| Compound | Space group | Case | Theory | Result |
|---|---|---|---|---|
| Ta₀.₇₅Cr₀.₂₅ | Im-3m | chemically disordered alloy | r²SCAN | average NN distance d(Ta–Ta) 2.83 Å; average nearest-neighbor distance d(Ta–Cr) 2.76 Å; average NN distance d(Cr–Cr) 2.71 Å |
| Zr₅Pt₀.₇₅Sb₂.₂₅ | P6₃/mcm | chemically disordered alloy | r²SCAN | average nearest-neighbor distance d(Zr–Pt) 2.93 Å; average nearest-neighbor distance d(Zr–Sb) 3.00 Å; average NN distance d(Pt–Pt) 3.15 Å; average nearest-neighbor distance d(Pt–Sb) 3.46 Å; average NN distance d(Sb–Sb) 3.47 Å |